Simulation summary

Within optB88-vdW//rev-vdW-DF2, OH adsorbed on Ir(111) already carrying 6.8 CN adsorbates per square nanometre (1.03 nm² cell) (remark: the same calculation in rev-vdW-DF2 missed its lab check on clean surfaces; the layer rearranges into a higher form than its reference, and a lower one may exist; the search may have missed a lower arrangement of the layer) is found to have a formation energy w.r.t. H2O(g) + H2(g) of 0.30 eV and a change in adsorbate binding energy from the clean surface (positive = weakened, negative = strengthened) of 0.12 eV. Within rev-vdW-DF2, SiBrCH3 on (110)-oriented tetragonal MoSi2 with a mixed Mo/Si terminating layer (remark: this method missed its lab check; some starts fell apart, so it may be short-lived) is found to have a ΔE_form (ref. CH4(g), SiH4(g), HBr(g), H2(g)) of -1.63 eV. interstitial carbon near the interface of nitridated SiO2 on 4H-polytype SiC(11-20) (0.1 Å into the amorphous SiO2 from interface 2, bonded to 1 H + 1 N + 1 Si at charge +2, bonded to 1 O + 2 Si at charge -2, Fermi level at the VBM of 4H-SiC, against graphite) was studied in HISS (remark: one site in one model; includes a wider rearrangement of the stack; its rebonding leaves an atom further out short of a bond; not converged with the cell's size; not checked against measurements), where its defect formation energy in charge state -2 equals 11.34 eV. RuCp adsorbed on Al-terminated RuAl(100) precovered with 7.4 Al per nm² (1.07 nm² cell) was studied in rev-vdW-DF2 (remark: this method missed its lab check on clean surfaces), where its formation energy (reference species: Ru(s), CH4(g), H2(g)) equals 3.65 eV and its change in adsorbate binding energy from the clean surface (positive = weakened, negative = strengthened) equals -1.13 eV. Within r2SCAN, an O vacancy in amorphous In-Ti oxide (In:Ti = 5:1) (mean over sites, Fermi level at the conduction band minimum, against ½O2) (remark: a learned potential made the glass; not checked against measurements; single trapped electrons weren't searched, and may be lower in hybrids) is found to have a formation energy in charge state +2 of 2.65 eV. Within rev-vdW-DF2, SiHI2* on Co/Si-terminated CoSi(100) precovered with 4.3 PF3/nm² (1.17 nm² cell) (remark: this method missed its lab check on clean surfaces) is found to have an E_form (ref. HI(g), SiH4(g), H2(g)) of -2.07 eV and a change in adsorbate binding energy from the clean surface (positive = weakened, negative = strengthened) of 1.77 eV. Within HSE06, oxygen interstitial near the heterointerface of an amorphous ZrO2 film on amorphous Al2O3 (2.7 Å into the amorphous Al2O3 from interface 1, bonded to 1 Al + 1 O at charge +2, bonded to 2 Al + 1 Zr at charge -2, Fermi level at the VBM of amorphous ZrO2, against O2 molecules) (remark: one site in one model; not checked against measurements) is found to have a defect formation energy in charge state +2 of -1.41 eV, a defect formation energy in charge state +1 of 0.16 eV and a defect formation energy in charge state 0 of 1.30 eV. Within HSE06, Ge on Si's site near the interface of HfO2/SiO2 on Si(001) (0.7 Å into the amorphous SiO2 from interface 2, the first interface of SiO2 with HfO2, at a site bonded to 4 O, Fermi level at the VBM of Si, against Ge and Si) (remark: one site in one model; not converged with the cell's size; not checked against measurements) is found to have a defect formation energy in charge state 0 of 3.68 eV. a vacancy on the Ge site near the interface of SiO2 and relaxed Si0.25Ge0.75 (001) (3.3 Å into the Si0.25Ge0.75 from interface 2, at a site bonded to 3 Ge + 1 Si, Fermi level at the VBM of Si0.25Ge0.75, against Ge) was studied in HSE06 (remark: one site in one model; a nearby site is lower; a lower state of another sort isn't counted; not checked against measurements), where its defect formation energy in charge state 0 equals 3.35 eV, its defect formation energy in charge state -1 equals 3.47 eV and its defect formation energy in charge state -2 equals 4.11 eV. interstitial fluorine in amorphous indium zinc oxide (In:Zn = 1:3) (mean over 3 sites with 2 Zn around the defect's anion, Fermi level at the conduction band minimum, against ½F2) was studied in HSE06 (remark: a learned potential made the glass; not checked against measurements), where its formation energy in charge state -1 equals -2.64 eV. an O vacancy in the interfacial region between Al2O3 and the In-terminated InP(001) substrate (3.3 Å into the amorphous Al2O3 from interface 2, the lower cation-terminated (001) face of InP against Al2O3, at a site bonded to 3 Al, Fermi level at the VBM of InP, against O2 molecules) was studied in r2SCAN (remark: one site in one model; a nearby site is lower; a lower state of another sort isn't counted; includes a wider rearrangement of the stack; a lower structure may be missing; not checked against measurements), where its defect formation energy in charge state +2 equals 4.37 eV. CH3C(CH2)N adsorbed on Al/Cu-terminated η2-CuAl(001) (axes b < c < a) was studied in optB88-vdW//rev-vdW-DF2 (remark: the same calculation in rev-vdW-DF2 missed its lab check), where its E_form (ref. CH4(g), NH3(g), H2(g)) equals 1.53 eV. Within rev-vdW-DF2, the H adatom on Al/Sc-terminated Al3Sc(111) at an initial I coverage of 5.2 nm⁻² (1.16 nm² cell) (remark: this method missed its lab check on clean surfaces) is found to have a ΔE_form, H2(g) reference of -0.32 eV and a change in adsorbate binding energy from the clean surface (positive = weakened, negative = strengthened) of 0.11 eV. CH* on Al/Ni-terminated NiAl(110) precovered with 5.3 Al(CH3)/nm² (0.94 nm² cell) was studied in r2SCAN+rVV10//rev-vdW-DF2 (remark: the same calculation in rev-vdW-DF2 missed its lab check on clean surfaces), where its formation energy w.r.t. CH4(g) + H2(g) equals 1.57 eV and its change in adsorbate binding energy from the clean surface (positive = weakened, negative = strengthened) equals 0.09 eV. Within rev-vdW-DF2, Al(CH3) on γ-TiAl(110), Al-terminated, precovered with C (11.0 nm⁻²) (1.37 nm² cell) (remark: this method missed its lab check on clean surfaces; the surface itself rearranges; the layer rearranges into a lower form than its reference; may include a further rebuilding of the surface) is found to have a formation energy (reference species: Al(s), CH4(g), H2(g)) of -0.86 eV and a change in adsorbate binding energy from the clean surface (positive = weakened, negative = strengthened) of -0.57 eV. Within HSE06, interstitial O near the interface of a-SiO2 on a-InGaZnO4 (interface model 2) (1.1 Å into the amorphous SiO2 from interface 2, bonded to 1 In + 1 O at charge +1, bonded to 3 In at charge -2, Fermi level at the VBM of amorphous InGaZnO4, against O2 molecules) (remark: one site in one model; includes a wider rearrangement of the stack; the defect moves or rebonds away from this site; not converged with the cell's size; not checked against measurements) is found to have a defect formation energy in charge state -1 of 3.78 eV.